chalcopyrite CuAlS2 by HSE06 hybrid DFT -> energy at which optical absorption first reaches 10 per micrometre 4.191 eV, R at 589 nm 17.78 %, n(589 nm) 2.458, imaginary refractive index (589 nm) 0.000, n(193 nm) 2.319, imaginary refractive index (193 nm) 1.050; vs experiment: refractive index = 2.4 (chalcopyrite)
cubic LaAlO3 by HSE06 hybrid DFT -> energy at which optical absorption first reaches 10 per micrometre 6.817 eV, R at 589 nm 11.12 %, n(589 nm) 2.001, imaginary refractive index (589 nm) 0.000, n(193 nm) 2.518, imaginary refractive index (193 nm) 0.033; vs experiment: LaAlO3 (R-3c): refractive index = 2 (single crystal, at 611 nm)
Xe in P63/mmc by rVV10 -> energy at which optical absorption first reaches 10 per micrometre 6.611 eV, R at 589 nm 6.814 %, n(589 nm) 1.706, imaginary refractive index (589 nm) 0.000, n(193 nm) 2.184, imaginary refractive index (193 nm) 0.133; vs experiment: Xe (solid, Fm-3m): refractive index = 1.443 (at 546.1 nm, solid at the triple point)
ZnTiO3 in Pnma, lattice parameters set to CdTiO3 values by HSE06 hybrid DFT -> energy at which optical absorption first reaches 10 per micrometre 3.918 eV, R at 589 nm 17.40 %, n(589 nm) 2.432, imaginary refractive index (589 nm) 0.000, n(193 nm) 2.091, imaginary refractive index (193 nm) 1.167
ZnIn2S2TeSe in P1 by r2SCAN meta-GGA -> energy at which optical absorption first reaches 10 per micrometre 2.554 eV, R at 589 nm 24.93 %, n(589 nm) 2.984, imaginary refractive index (589 nm) 0.163, n(193 nm) 1.954, imaginary refractive index (193 nm) 1.940
rock-salt SnTe by M06-2X -> energy at which optical absorption first reaches 10 per micrometre 2.425 eV, R at 589 nm 49.10 %, n(589 nm) 5.682, imaginary refractive index (589 nm) 0.001, n(193 nm) 0.578, imaginary refractive index (193 nm) 3.044; vs experiment: refractive index = 6.5 (at 1000 nm, 298 K)
Hf2SnS4Se2 in P3m1, (0001) in-plane biaxial strain of -0.75% by HSE06+D3(BJ) -> energy at which optical absorption first reaches 10 per micrometre 2.525 eV, R at 589 nm 28.57 %, n(589 nm) 3.296, imaginary refractive index (589 nm) 0.027, n(193 nm) 2.547, imaginary refractive index (193 nm) 1.678
Bi2PbO5 in Cmc21 by HSE06 hybrid DFT -> energy at which optical absorption first reaches 10 per micrometre 3.005 eV, R at 589 nm 18.76 %, n(589 nm) 2.528, imaginary refractive index (589 nm) 0.000, n(193 nm) 2.609, imaginary refractive index (193 nm) 1.100